Formula, Symmetry, Theory, Result
rhombohedral lutetium oxide fluoride (LuOF), R-3m, HSE06, theoretical least direct gap 7.01 eV
cubic LiCu3HfS4, P-43m, r2SCAN+rVV10, formation energy -0.93 eV/atom